First-principles data

r2SCAN+rVV10 gives a t-HfO$_2$ (101) slab in vacuum (P42/nmc, 6 cation layers) (indexed on a 3.6 × 3.6 × 5.2 Å cell, bare, doped with 1 La for Hf and 1 interstitial H per 45 Å² cell, dopants in the second cation layer) (remark: not checked against measurements; the doped film is only metastable) a solution energy (taking up hexagonal La2O3 and H2O and giving off monoclinic HfO2) of -0.229 eV per La and a change on doping in the vacuum-level step (face near the dopants minus far face) of 0.09 eV.